First-principles data

SrMg5SeS5 in P1 was studied in GLLB-SC, where its m_h* (harmonic average over directions) equals 0.662 m_e. the NbNi4P2 (001) surface in P42/mnm (d_slab = 7.0 Å) was studied in DFT-PBEsol, where its workfunction equals 4.8 eV.